alpha-quartz SiO2 (space group P3_221), As on the Si site adjacent to C on the O site (AsSi–CO), charge 0, C1 symmetry, local vibrational mode: the 2nd highest of 2, an asymmetric Si-C-As stretch, in a phonon gap by PBEsol at r2SCAN's lattice (remark: its lab check passed, but had no case like this; may lie within the host's longitudinal optical band) → harmonic vibrational frequency 886 cm-1
Si(100)-(2×1), with one OH and one H on each dimer, and every OH on the same side of the row, band of the scissor of CH2 bonded to C and N (mixed with the antisymmetric deformation of CH3 bonded to C; antisymmetric deformation of CH3 bonded to N; 2 modes per cell) at the reacting site after the step O-H* + Hf(NEtMe)4 → O-Hf(NEtMe)3* + HNEtMe, 1.2 nm² cell by DFT (PBEsol) (remark: the product may have lower forms) → intensity-weighted band center in the harmonic approximation 1428 cm-1